{"compound": "Rb2ReI6", "space_group": "Fm-3m", "method": "PBEsol", "remark": "not the ground state", "incompressibility [GPa]": 12}